## RnF4 in P21/c
HSE06 results
calculated bandgap: 4.4 eV

## La4Ru2Ag3 in C2/c
r²SCAN results
calculated bandgap: 0.0 eV